{"compound": "Rh₄Sc₄Y₃", "space_group": "Immm, orthorhombic", "method": "DFT (r2SCAN)", "reflectivity for light of wavelength 450 nm [%]": 43, "reflectivity for light of wavelength 550 nm [%]": 46, "reflectivity for light of wavelength 633 nm [%]": 48, "reflectivity for light of wavelength 650 nm [%]": 49}
{"compound": "Ni₂Fe", "space_group": "Cmcm, orthorhombic", "method": "DFT (r2SCAN)", "reflectivity for light of wavelength 450 nm [%]": 64, "reflectivity for light of wavelength 550 nm [%]": 65, "reflectivity for light of wavelength 633 nm [%]": 62, "reflectivity for light of wavelength 650 nm [%]": 62}